Simulation summary

| Compound | Symmetry | Functional | Hole mass (harmonic mean over directions) [m_e] |
|---|---|---|---|
| Ag₃NbO₄ | I4̄2m, #121 | MS1 | 1.789 |